Crystal & Symmetry & Method & Result \\
\hline
Cs$_{3}$ZnH$_{5}$ & I4/mcm, No. 140 & r2SCAN with spin–orbit coupling & spin splitting ΔE$_{VB}$ 0.00 meV; spin-splitting parameter α of the valence band 0.00 eV Å; spin splitting Δ$_{CB}$ 0.00 meV; conduction-band spin-splitting coefficient α 0.00 eV Å \\
MgZnGeO4 & P4122 & r2SCAN with spin–orbit coupling & spin splitting ΔE$_{VB}$ 0.00 meV; spin splitting Δ$_{CB}$ 0.00 meV \\